DFT results

[HSE06, on r²SCAN's cells] Li3LuO3 [R-3c, No. 167]: HSE06 bandgap pressure coefficient dE_g/dP = 21.4 meV per GPa, volume deformation potential a_V of the HSE06 bandgap = -2.37 eV
[GGA-PBE] YBi2O4Cl [P4/mmm, No. 123]: ΔH_f = -2.03 eV/atom
[r2SCAN meta-GGA] LiCa2Al [Fm-3m]: magnetic moment = 0.00 μ_B/atom
[GGA-PBE] Ba4SrPtTl2 [Fmmm, No. 69]: V/N = 41.3 Å³ per atom